## Cd3(AsO4)2 (space group P21/c)
r²SCAN results
energy offset between the first and second valence bands: 0.00 eV